DFT results

Q: What does HSE06 give for a vacancy of N in Si2N2O in Cmc21 (charge +2, spin 1/2, about C1 symmetry, nucleus: N with 3 Si at 1.69 to 1.74 Å, 1.69 Å from the atom with the most spin) (remark: this charge is never the stable one)?
A: The principal ¹⁴N hyperfine value (smallest in size) is 9.59 MHz, the principal ¹⁴N hyperfine value (middle in size) is 9.74 MHz, the principal ¹⁴N hyperfine value (largest in size) is 18.6 MHz and the core-polarization part of the isotropic ¹⁴N hyperfine coupling is -2.57 MHz.